| formula | system | method | remark | E_seg at the most stable site vs. the same site type in bulk RuAl (negative if bound) [eV] |
|---|---|---|---|---|
| W substituting for Ru at the Σ5 (310)[001] symmetric tilt grain boundary in CsCl-type RuAl | 1.18 solute atoms per nm² | r²SCAN | not checked against measurements | -1.18 |